Simulation summary

| Crystal | Space group | Theory | Remark | Result |
|---|---|---|---|---|
| Sr3LaMg8 | R3m | DFT-r2SCAN | metallic, and in good metals electrons carry most of the heat | Pugh's ductility index (B/G) 1.55; speed of sound (longitudinal) 4.53 km/s; transverse sound velocity 2.67 km/s; average speed of sound 2.95 km/s; Debye temperature (Θ_D) 281 K; theoretical minimum κ_L 0.56 W m⁻¹ K⁻¹ |
| Ag3F10Rb4 | I4/mmm | DFT-r2SCAN | - | g(E_F) 0.24 per eV per atom |